1. Mo$_{3}$OsPt$_{2}$(001) surface [No. 11]: r2SCAN adsorption energy of H2O by r2SCAN -0.62 eV, adsorption energy of NH3 by r2SCAN -1.13 eV, adsorption energy of H2O less that of NH3 by r2SCAN 0.50 eV
2. KO$_{5}$Sc$_{3}$(100) surface [No. 62]: r2SCAN adsorption energy of H2O by r2SCAN -0.96 eV
3. GeW(001) surface [No. 129], slab: large: r2SCAN adsorption energy of H2O by r2SCAN -0.17 eV, adsorption energy of NH3 by r2SCAN -0.35 eV, adsorption energy of H2O less that of NH3 by r2SCAN 0.19 eV
4. MoOsB4 [Pmma], (001) surface, slab: large: r2SCAN adsorption energy of H2O by r2SCAN -0.43 eV, adsorption energy of NH3 by r2SCAN -1.17 eV, adsorption energy of H2O less that of NH3 by r2SCAN 0.75 eV
5. Ni9Si2As [Cmmm]: r2SCAN adsorption energy of H2O by r2SCAN -0.38 eV, adsorption energy of NH3 by r2SCAN -0.88 eV, adsorption energy of H2O less that of NH3 by r2SCAN 0.50 eV
6. Cu$_{11}$P$_{16}$S$_{8}$Ti$_{16}$(0001) surface [No. 164], slab: large: r2SCAN adsorption energy of H2O by r2SCAN -0.79 eV
7. Cu6InO8 [Fm-3m], (110) surface, slab: large: r2SCAN adsorption energy of H2O by r2SCAN -1.28 eV, adsorption energy of NH3 by r2SCAN -1.46 eV, adsorption energy of H2O less that of NH3 by r2SCAN 0.18 eV
8. K$_{2}$MgO$_{4}$Sn(100) surface [No. 82]: r2SCAN adsorption energy of H2O by r2SCAN -1.28 eV
9. Ag$_{8}$Al(301) surface [No. 139]: r2SCAN adsorption energy of H2O by r2SCAN -0.34 eV, adsorption energy of NH3 by r2SCAN -0.65 eV, adsorption energy of H2O less that of NH3 by r2SCAN 0.31 eV
10. BCo$_{12}$Ir$_{12}$Mn$_{2}$(0001) surface [No. 143], slab: large: r2SCAN adsorption energy of H2O by r2SCAN -0.62 eV, adsorption energy of NH3 by r2SCAN -1.02 eV, adsorption energy of H2O less that of NH3 by r2SCAN 0.40 eV